Calculated properties

Task: estimate the N12 result for CuIn$_{4}$ in C2/m.
Answer: DOS near E$_{F}$ (about ±0.4 eV) 0.401 states/eV per atom

Task: estimate the DFT-PBEsol result for Ca substituting for In (site 2 of 2) in indium(III) antimonide-IV in Cmcm (8.33% Ca).
Answer: DOS near E$_{F}$ (about ±0.4 eV) 0.398 states/eV per atom

Task: estimate the DFT-PBEsol result for the neutral B interstitial in Au$_{3}$In$_{3}$Sr in Pmmn (28-atom cell).
Answer: DOS near E$_{F}$ (about ±0.4 eV) 0.345 states/eV per atom

Task: estimate the HISS result for BiInNi$_{2}$O$_{6}$ in R3 (remark: doubtful: the cells may be in different spin or electronic states, so their differences needn't come from the stated change).
Answer: DOS near E$_{F}$ (about ±0.4 eV) 0.251 states/eV per atom

Task: estimate the r²SCAN+SOC result for Pt$_{4}$TaZn$_{3}$ in P4/mmm.
Answer: DOS near E$_{F}$ (about ±0.4 eV) 0.335 states/eV per atom

Q: What does DFT-HSE06 give for Al$_{3}$Co$_{2}$Nb in P4/mmm?
A: The DOS near E$_{F}$ (about ±0.4 eV) is 0.327 states/eV per atom.

Q: What does DFT-r2SCAN give for Bi substituting for Mn in Heusler Co$_{2}$MnSn (1 in 8)?
A: The DOS near E$_{F}$ (about ±0.4 eV) is 0.465 states/eV per atom, the spin polarization near E$_{F}$ is 3.92 %, the total magnetization of the cell is 39.4 μ_B and the largest single-site spin moment (m$_{max}$) is 3.594 μ_B.

Q: What does DFT-PBEsol give for the neutral B interstitial in Au$_{2}$Bi$_{3}$Cu$_{4}$Sn$_{3}$ in P3m1 (36-atom cell)?
A: The DOS near E$_{F}$ (about ±0.4 eV) is 0.376 states/eV per atom.

Q: What does DFT-PBEsol give for a neutral Cu self-interstitial in As$_{2}$CuY in C2/m (32-atom cell)?
A: The DOS near E$_{F}$ (about ±0.4 eV) is 0.187 states/eV per atom.

Task: estimate the DFT-r2SCAN result for Mg$_{8}$NiPt$_{2}$ in C2/m.
Answer: DOS near E$_{F}$ (about ±0.4 eV) 0.367 states/eV per atom

Q: What does MS-B86bl give for La$_{2}$Rh$_{3}$Si$_{4}$Zn in P$\bar{4}$m2?
A: The DOS near E$_{F}$ (about ±0.4 eV) is 0.609 states/eV per atom.

Q: What does DFT-r2SCAN give for the neutral S vacancy (4-fold site) in picotpaulite (Fe$_{2}$S$_{3}$Tl) (24-atom cell)?
A: The DOS near E$_{F}$ (about ±0.4 eV) is 0.563 states/eV per atom, the spin polarization near E$_{F}$ is 23.31 % and the largest single-site spin moment (m$_{max}$) is 3.067 μ_B.

Q: What does DFT-HSE06 give for a neutral O self-interstitial in LaO$_{4}$Pd$_{2}$ in I4$_{1}$/a (28-atom cell)?
A: The DOS near E$_{F}$ (about ±0.4 eV) is 0.222 states/eV per atom.

Q: What does DFT-PBEsol give for the neutral Pt vacancy (site 2 of 3) in Pt$_{5}$Rh$_{6}$Ta in Cmmm (36-atom cell)?
A: The DOS near E$_{F}$ (about ±0.4 eV) is 1.152 states/eV per atom.

Q: What does vdW-DF2 give for MoPdTi in P4/nmm?
A: The DOS near E$_{F}$ (about ±0.4 eV) is 0.672 states/eV per atom.

Task: estimate the DFT-PBEsol result for Mg$_{2}$MnPd$_{3}$ in P$\bar{3}$m1 (remark: not the ground state).
Answer: DOS near E$_{F}$ (about ±0.4 eV) 0.455 states/eV per atom, spin polarization near E$_{F}$ -23.01 % and largest single-site spin moment (m$_{max}$) 3.947 μ_B

Task: estimate the DFT-PBEsol result for neutral Cu on the Hf site (14-fold site) in CuHf$_{4}$Zn$_{3}$ in P4/mmm (32-atom cell).
Answer: DOS near E$_{F}$ (about ±0.4 eV) 0.705 states/eV per atom

Task: estimate the DFT-r2SCAN result for Hf substituting for Ti (site 1 of 3) in C$_{4}$Ta$_{4}$Ti$_{3}$V in P3m1 (1 in 12).
Answer: DOS near E$_{F}$ (about ±0.4 eV) 0.572 states/eV per atom

Task: estimate the r²SCAN-L result for GeSc$_{4}$Te$_{3}$ in Cmmm.
Answer: DOS near E$_{F}$ (about ±0.4 eV) 0.539 states/eV per atom

Q: What does DFT-PBEsol give for vanadium substituting for As in AsCu$_{3}$S$_{4}$ in P$\bar{4}$3m (1 in 4) (remark: doubtful: the average over energy may be far from the value at the Fermi level itself, and can even change the other way)?
A: The DOS near E$_{F}$ (about ±0.4 eV) is 0.401 states/eV per atom.

Task: estimate the DFT-HSE06 result for SnGe11 in Pm.
Answer: DOS near E$_{F}$ (about ±0.4 eV) 0.018 states/eV per atom

Q: What does WC give for H substituting for O (3-fold site) in orthorhombic CuO$_{2}$Sr (1 in 16)?
A: The DOS near E$_{F}$ (about ±0.4 eV) is 0.189 states/eV per atom.

Q: What does DFT-r2SCAN give for a neutral Al self-interstitial in AlLaO$_{6}$Pt in P312 (27-atom cell)?
A: The DOS near E$_{F}$ (about ±0.4 eV) is 0.476 states/eV per atom.

Task: estimate the HISS result for S substituting for Se in Y2TeSe in P63/mmc (1 in 8).
Answer: DOS near E$_{F}$ (about ±0.4 eV) 0.276 states/eV per atom

Task: estimate the HSE06+D3(BJ) result for a neutral S vacancy (site 5 of 10) in Hf3ZrTaS10 in P3m1 (45-atom cell).
Answer: DOS near E$_{F}$ (about ±0.4 eV) 0.279 states/eV per atom

Q: What does DFT-r2SCAN give for Au substituting for Ni (13-fold site) in Co$_{4}$Fe$_{3}$Ni$_{2}$Pt$_{3}$ in Pm (1 in 6)?
A: The DOS near E$_{F}$ (about ±0.4 eV) is 0.648 states/eV per atom, the spin polarization near E$_{F}$ is -60.72 %, the total magnetization of the cell is 57.2 μ_B and the largest single-site spin moment (m$_{max}$) is 3.131 μ_B.

Task: estimate the DFT-r2SCAN result for As substituting for O in delafossite CoO$_{2}$Pd (1 in 14) (remark: doubtful).
Answer: DOS near E$_{F}$ (about ±0.4 eV) 0.373 states/eV per atom

Task: estimate the vdW-DF2 result for Sr6LiMgPd6 in C2/m.
Answer: DOS near E$_{F}$ (about ±0.4 eV) 0.436 states/eV per atom

Task: estimate the r²SCAN+rVV10 result for Cr substituting for Mo (site 2 of 2) in Mo$_{3}$Se$_{8}$V in P$\bar{6}$m2 (1 in 9) (remark: doubtful).
Answer: DOS near E$_{F}$ (about ±0.4 eV) 0.125 states/eV per atom, spin polarization near E$_{F}$ -26.65 %, total magnetization of the cell 2.991 μ_B and largest single-site spin moment (m$_{max}$) 1.754 μ_B

Task: estimate the DFT-PBEsol result for In substituting for Ga in VCrFeGa in F-43m (1 in 8) (remark: doubtful).
Answer: DOS near E$_{F}$ (about ±0.4 eV) 0.739 states/eV per atom, spin polarization near E$_{F}$ -66.21 %, total magnetization of the cell 15.5 μ_B and largest single-site spin moment (m$_{max}$) 1.635 μ_B

Task: estimate the vdW-DF result for Sn substituting for Mg in BIr$_{4}$Mg$_{2}$Sc$_{2}$ in I4/mmm (1 in 8).
Answer: DOS near E$_{F}$ (about ±0.4 eV) 0.295 states/eV per atom

Task: estimate the DFT-PBEsol result for a neutral Pd self-interstitial in In$_{4}$Pd$_{3}$Pt in R3 (32-atom cell).
Answer: DOS near E$_{F}$ (about ±0.4 eV) 0.301 states/eV per atom